Calculated properties

[TASK] an O vacancy near the interface of SiO2 on Si(111), 3.8 Å into the amorphous SiO2 from interface 2, at a site bonded to 2 Si (remark: one site in one model; one charge is only metastable; the same calculation in HSE06 missed its lab check): E(+2/+1) − E_V, with E_V of Si = -0.43 eV, E(+2/0) − E_V, with E_V of Si = -1.22 eV, E(+1/0) − E_V, with E_V of Si = -2.00 eV